Simulation summary

When monoclinic Rb3LiI8 (Cm, No. 8) is calculated with GGA-PBEsol, the mean distance from the Li site to its 8 nearest neighbours is 3.501 Å.